Simulation summary

With r2SCAN+U, we obtain for hexagonal Al11LaMnO19 (P6_3mc, hexagonal) a Mn quadrupolar coupling constant C_Q (absolute value) of 1.23 MHz and a Mn NQR frequency ν_NQR (highest line) of 0.368 MHz.

With r2SCAN, we obtain for tetragonal LaNi2PSb (P4/nmm, tetragonal) a Sb quadrupolar coupling constant C_Q (absolute value) of 75.7 MHz, a Sb NQR frequency ν_NQR (highest line) of 22.7 MHz, a zz component of the P electric-field-gradient tensor in its principal axis system of -4.01 ×10²¹ V/m² and a P quadrupolar asymmetry parameter η_Q of 0.00.

With r2SCAN, we obtain for monoclinic As2O7Zn2 (C2/m, monoclinic) an As quadrupolar coupling constant C_Q (absolute value) of 118 MHz and an As NQR frequency ν_NQR (highest line) of 59.0 MHz.

Calculations on monoclinic C5H12N2S (C2/c, monoclinic) with r2SCAN+rVV10 yield a S quadrupolar coupling constant C_Q (absolute value) of 33.8 MHz and a S NQR frequency ν_NQR (highest line) of 18.7 MHz.

Calculations on tetragonal Cl4LiU (I4_1/a, tetragonal) with r2SCAN+U yield a Cl quadrupolar coupling constant C_Q (absolute value) of 10.6 MHz and a Cl NQR frequency ν_NQR (highest line) of 5.36 MHz.

With r2SCAN, we obtain for hexagonal Bi3Ga3Zr10 (P-62m, hexagonal) a Bi quadrupolar coupling constant C_Q (absolute value) of 240 MHz and a Bi NQR frequency ν_NQR (highest line) of 37.0 MHz.

With r2SCAN, we obtain for monoclinic Hf2P4ScZr (P2/m, monoclinic) a Zr quadrupolar coupling constant C_Q (absolute value) of 3.86 MHz and a Zr NQR frequency ν_NQR (highest line) of 1.06 MHz.

With r2SCAN, we obtain for Sr2Pt2Ge (Fdd2) a Ge quadrupolar coupling constant C_Q (absolute value) of 18.6 MHz and a Ge NQR frequency ν_NQR (highest line) of 3.07 MHz.